Computed values

Compound  Space group  Case  Functional  Result  experiment
Bi2Se2S  Pnma  W on Bi's site  the study of a defect in HSE06 (with r²SCAN+rVV10's lattice and size correction)  depth of the deepest CTL from the closest band edge (HSE06 hybrid functional) 0.78 eV  -
spinel CoCr2O4  -  -  r²SCAN+U  maximum magnetic moment on an individual atom 2.48 μB; saturation magnetization 0.48 T; FM stabilisation energy against the most favourable competing order -50 meV per magnetic atom  saturation moment per atom 0.0257 μB (spinel, 4 K)